{"compound": "α-cristobalite SiO2(101) with 4.9 single silanols per nm²", "system": "band of the Si-O stretch of O bonded to Ga and Si (mixed with the Ga-O stretch of O bonded to Ga and Si; one mode per cell) at the reacting site after the step Ga-O-H* + HfCl4 → Ga-O-HfCl3* + HCl (earlier: GaMe3 binds at O-H and loses Me as CH4, then H2O replaces the grafted group's Me with OH, releasing CH4 (twice)), 1.6 nm² cell", "method": "PBEsol", "remark": "such values missed their lab check in r2SCAN+rVV10; another conformer than in r2SCAN+rVV10; the product may have lower forms", "harmonic normal-mode frequency [cm^-1]": 1064}
{"compound": "hydroxylated monoclinic HfO2(-111), with 2.3 terminal OH and 2.3 bridging OH per nm²", "system": "band of the Hf-O stretch of OH bonded to Hf (one mode per cell) at the reacting site before the step O-H* + MoOCl4 → O-MoOCl3* + HCl, 1.3 nm² cell", "method": "r2SCAN+rVV10", "remark": "such values missed their lab check in r2SCAN+rVV10; other bonds also changed, which the equation doesn't show; less sure, as it couples to atoms that were held", "harmonic normal-mode frequency [cm^-1]": 540}
{"compound": "hydroxylated α-Al2O3(0001) slab bearing 15.3 bridging OH per square nanometer of surface", "system": "band of the O-H stretch of weakly hydrogen-bonded OH bonded to two Al (the higher in wavenumber of 2 such; one mode per cell) at the reacting site before the step O-H* + O-SiMe2(NMe2)* → (O)2SiMe2* + HNMe2 (earlier: SiMe2(NMe2)2 binds at O-H and loses NMe2 as HNMe2), A_cell = 1.4 nm²", "method": "r2SCAN+rVV10", "remark": "such values missed their lab check in r2SCAN+rVV10", "harmonic normal-mode frequency [cm^-1]": 3894, "harmonic frequency with H replaced by D [cm^-1]": 2834}
{"compound": "InGaZnO4 (amorphous, surface OH: 6.9 nm⁻²)", "system": "band of the bend of OH bonded to Ga (mixed with the bend of OH bonded to Ga and Hf; the lower in wavenumber of 2 such; one mode per cell) at the reacting site after the step O-HfCl3* + H2O → O-HfCl2(OH)* + HCl (earlier: HfCl4 binds at O-H and loses Cl as HCl), A_cell = 1.2 nm²", "method": "PBEsol", "remark": "such values missed their lab check in r2SCAN+rVV10; one small patch, and a learned potential made the glass; other bonds also changed, which the equation doesn't show; the product may have lower forms", "harmonic normal-mode frequency [cm^-1]": 823}